Calculated properties

[PBEsol, with HSE06's band energies] zinc-blende BeTe, carriers: electrons: conduction-band valley factor = 4.3
[PBEsol, with HSE06's band energies] SnSi (F-43m), carriers: electrons: conduction-band valley factor = 12.1